## Al3IrSc2 (P6_3/mmc)
r²SCAN results
real dielectric function ε_1(633 nm): 0.93
dielectric loss factor ε″ at 633 nm wavelength: 24

## FO3Ti2 (Pnnm)
r2SCAN+U results
Bader volume averaged over Ti sites: 7.2 Å³
Bader volume averaged over O sites: 12.3 Å³
Bader volume averaged over F sites: 12.1 Å³